According to r2SCAN, cubic Zr₃WN₆ [Ia3̄] has an elastic shear modulus of 121 GPa and an elastic modulus of 309 GPa.
According to r2SCAN, orthorhombic Sc₃AlN₂ [Cmcm] has an elastic shear modulus of 106 GPa and an elastic modulus of 253 GPa.
According to r2SCAN, orthorhombic V₂Si [Pnma] has an elastic shear modulus of 116 GPa and an elastic modulus of 272 GPa.
At the r2SCAN+U level, KCuO [I4/mmm] shows an elastic shear modulus of 15 GPa and an elastic modulus of 40 GPa.